{"formula": "Al0.67Sc0.33N:La (8.33 cat%), layered hexagonal structure with the layers fixed flat", "case": "epitaxial constraint: wurtzite-phase (0001), biaxial strain +2%, single quasirandom configuration, Al28Sc16La4N48", "xc": "PBEsol", "remark": "not checked against measurements", "cell parameter a [Å]": 3.400, "cell parameter c [Å]": 4.552}